First-principles data

TaSi2P4 (R3m, No. 160) was studied in r²SCAN+D4, where its calculated density equals 4.44 g/cm³ and its electronic DOS g(E_F) equals 0.297 per eV per atom.
Zr3C2Cl2 (P63/mmc) was studied in r²SCAN, where its calculated density equals 5.06 g/cm³, its energy above the lowest-energy combination of other phases equals -10 meV/atom, its atomization energy per atom equals 6.51 eV/atom and its electronic DOS g(E_F) equals 0.07 per eV per atom.